With r²SCAN+rVV10, we obtain for Cs₂BeI₅ in Cm, monoclinic a D(EF) with spin-orbit interaction of 0.08 per eV per atom. Calculations on LaPd₄Ga₂Al in R3̄m, rhombohedral with r2SCAN yield an electronic density of states at the Fermi level N(EF) of 0.50 per eV per atom. Calculations on ScCu in Pnma, orthorhombic with r2SCAN yield an interband contribution to ε2 at 3 eV of 9.2 and an interband contribution to ε2 at 5 eV of 7.4. Calculations on CsNH₂SO₃ in Pnma, orthorhombic with r2SCAN yield an energy spacing of the two uppermost valence bands of 0.00 eV. Calculations on BaCaZn in I4mm with r2SCAN yield an average volume per atom of 36.5 A^3/atom. With r²SCAN+rVV10 shifted to the HSE06 gap, we obtain for Cs₂InSb in Amm2, orthorhombic a RI at 589 nm (along a) of 4.04, an index of refraction for b-polarized light (589 nm) of 2.27 and a refractive index at 589 nm for light polarized along c of 3.00. With r2SCAN, we obtain for Ba2ThF8 in I4/mmm an electron density-of-states effective mass of 0.70 m₀, an effective density of states in the conduction band at 300 K of 1.5e+19 per cm³, an energy distance from the lowest conduction band to the next of 0.16 eV, a valence-band hole effective mass of 13 m₀, a hole density-of-states effective mass of 8.9 m₀ and a hole effective density of states (Nv) at 300 K of 6.7e+20 per cm³. Calculations on Sc6CuSn2 in P-62m with r2SCAN yield a CIE 1976 lightness of 71, a CIE 1976 a* coordinate of -4, a CIELAB b* of 0.00 and a metric chroma C*ab of 4. With r2SCAN, we obtain for La₃Ni₂Cu₉ in Immm, orthorhombic a spectral reflectance R(λ) at 450 nm of 51 %, a spectral reflectance R(λ) at 550 nm of 53 %, a spectral reflectance R(λ) at 633 nm of 59 % and a spectral reflectance R(λ) at 650 nm of 60 %. Calculations on LiY₆In₅ in Cmmm, orthorhombic with r2SCAN yield an electronic density of states at the Fermi level N(EF) of 0.50 per eV per atom. Calculations on ErCd in Pm-3m with r2SCAN yield a B0 of 66 GPa. With r²SCAN+U, we obtain for TiVO₄ in C2, monoclinic a mean Bader atomic volume of titanium of 6.9 Å³, a mean Bader atomic volume of vanadium of 7.0 Å³ and a mean Bader atomic volume of oxygen of 13.4 Å³. Calculations on Tl₂UF₇ in C2/c, monoclinic with r²SCAN+U yield an E_form of -3.07 eV per atom. With r2SCAN, we obtain for MnPdSi in Pnma, orthorhombic a minimum Pd–Si interatomic distance of 2.35 Å and a minimum Mn–Si interatomic distance of 2.58 Å. With r²SCAN+U, we obtain for CuCr₂WO₈ in Cmmm, orthorhombic a log-log slope of magnetic moment versus volume of 0.59 and an inverse volume compressibility of 213 GPa. With r2SCAN, we obtain for Rh2CuSb in I4/mmm a calculated band gap including spin-orbit coupling of 0.00 eV. Calculations on ordered Hf₀.₅Zr₁.₅Bi in Cmmm, orthorhombic with r2SCAN yield a plasma frequency ωp of 3.10 eV, a Fermi-surface rms average of vF of 3.56 ×10⁵ m/s, an electrical resistivity times electron MFP of 19.4 ×10⁻¹⁶ Ω m², a minimum plasma frequency of 2.55 eV, an ωp,max of 3.36 eV and a ρλ product along the best axis of 16.8 ×10⁻¹⁶ Ω m². Calculations on CaAu₈In₂ in C2/m, monoclinic with r2SCAN yield an interband contribution to ε2 at 0.5 eV of 107, an interband contribution to ε2 at 0.75 eV of 85, an interband contribution to ε2 at 1 eV of 55, an interband contribution to ε2 at 1.25 eV of 39, an interband contribution to ε2 at 1.5 eV of 33 and an interband contribution to ε2 at 2 eV of 16. With r2SCAN, we obtain for Y3Ir2PtZn3 in P-62m a ρλ figure of merit along the worst transport axis of 21.3 ×10⁻¹⁶ Ω m². With HSE06, we obtain for LiTl3Cr2Cl9 in P-3m1 a calculated direct gap Eg^dir of 0.57 eV and a calculated band gap including spin-orbit coupling of 0.57 eV. Calculations on Sr₄Mn₂O₇ in P2₁/c, monoclinic with r²SCAN+U yield a mean Bader atomic volume of strontium of 16.5 Å³, a mean Bader atomic volume of manganese of 9.4 Å³ and a mean Bader atomic volume of oxygen of 14.2 Å³. Calculations on Cu₆Au₈Ga in R3̄, rhombohedral with r2SCAN yield a Cu 3d contribution to N(EF) in states per eV per Cu atom of 0.10, an Au 5d contribution to N(EF) in states per eV per Au atom of 0.083, a Ga 4s contribution to N(EF) in states per eV per Ga atom of 0.12 and a Ga 4p contribution to N(EF) in states per eV per Ga atom of 0.49. With r²SCAN+rVV10, we obtain for CdIn₆Br₈ in R3̄, rhombohedral a n(Cd 4d) per atom summed over filled states of 10, a VBM-referenced center of mass of the occupied Cd 4d partial DOS of -8.19 eV, a n(In 5s) per atom summed over filled states of 1.9, a VBM-referenced center of mass of the occupied In 5s partial DOS of -2.45 eV, a n(In 5p) per atom summed over filled states of 0.9 and a n(Br 4p) per atom summed over filled states of 5.4. With r2SCAN, we obtain for Sc₄Co₃Ga in P4/mmm, tetragonal a n(Ga 4p) per atom summed over filled states of 2.9 and a normalized first moment of the occupied Ga 4p projected density of states about EF of -2.20 eV.